DFT results

According to r²SCAN+rVV10, CsHg (space group P-1) has a bulk elastic modulus of 9 GPa.
At the r²SCAN level, CoNiSc (space group #74) shows a density of 6.66 g/cm³, a cohesive energy of the solid of 4.82 eV per atom and a DOS at E_F of 0.724 per eV per atom.